Q: What does HSE06 give for H at an interstitial site (H<sub>i</sub>) in scheelite-type calcium selenate (remark: further charges may be stable)?
A: The (+1/−1) defect level above the top of the valence band is 3.42 eV and the (+1/−1) defect level below the bottom of the conduction band is 2.36 eV.

Task: estimate the HSE06 result for S on the N site (S<sub>N</sub>) in α-triphosphorus pentanitride (space group C2/c) (site 4a: 0 0 0).
Answer: (+1/−1) defect level above the top of the valence band 2.93 eV, (+1/−1) defect level below the bottom of the conduction band 2.13 eV, (−1/−3) defect level above the top of the valence band 3.35 eV and (−1/−3) defect level below the bottom of the conduction band 1.70 eV

Task: estimate the r2SCAN result for a (001)-oriented surface of Al<sub>4</sub>Co<sub>5</sub>Mn (space group P4/mmm) (Mn termination above Co).
Answer: work function Φ 3.46 eV

Q: What does r2SCAN+rVV10 give for a (101)-oriented surface of GeTe (germanium telluride) (space group Pnma) (Ge termination above Ge)?
A: The Δz of surface Ge (positive away from the slab center) is -0.80 Å.